SevenNet-0 (machine-learned potential) predicts that PtTa₂Te₂Se₄ (C2/m) (remark: doubtful: it includes the strain energy of another functional's geometry) has a mixing enthalpy with respect to C2/m PtTa₂Se₆ and C2/m PtTa₂Te₆ of 6.166 meV per atom.